Simulation summary

compound, symmetry, method, lowest optical phonon at the zone centre (negative if imaginary) [cm⁻¹], mean electronic relative permittivity, long-wavelength refractive index (mean over directions)
MgZnO2, R3m, GGA-PBEsol, 117.1, 3.867, 1.967